compound; space group; system; functional; remark; result
InCuCo3Sb; No. 156; -; AM05; -; formation enthalpy 0.07 eV atom⁻¹
InMn2CuTe4; No. 121; -; r2SCAN+rVV10; doubtful: it includes the strain energy of another functional's geometry; formation enthalpy -0.44 eV atom⁻¹
Au2N4TeSe; No. 2; P-1 configuration, 100% heteroatomic pairs; r2SCAN+D3(BJ); doubtful; electron effective mass m* 0.84 m0
GaHg2NaS4; No. 121; +0.75% equibiaxial strain in (001); DFT (PBEsol); -; volume per atom 24.1 Å3/atom
Sn3Ni2Co; No. 164; -; hybrid DFT (HSE06); doubtful: it relaxed to a cell whose proportions differ from the given one's by over 8%; calculated band gap 0.00 eV
MgCd2HgS4; I-42m; +0.8% uniaxial strain along [100]; MACE-MPA-0 (machine-learned potential); -; "E_strain 0.110 meV per atom; uniaxial stress σ (positive in tension) 0.175 GPa"
AgFeTaO6; No. 149; keeping the TaRuAgO6 lattice; DFT (PBEsol); -; net spin moment 0.28 μB per atom
VNa2KSe4; No. 121; -; N12-SX; -; calculated minimum direct energy gap 1.953 eV
AlInCl6; No. 5; +1.5% strain applied along the [100] axis; r2SCAN+rVV10; -; "median optical transition energy 10.01 eV; E_strain 0.706 meV per atom; uniaxial stress σ (positive in tension) 0.714 GPa"
MoZrHfSe6; No. 149; -; rev-vdW-DF2; -; volume per atom 23.1 Å3/atom
Nb2Au4Cd3; P-3m1; on the lattice of Zr2Au4Cd3; WC; -; D(E) averaged from about 0.2 eV below to about 0.2 eV above EF 0.628 states/eV per atom
CuAu2; No. 65; -; PET-MAD-S 1.6 (machine-learned potential); -; formation enthalpy -0.01 eV atom⁻¹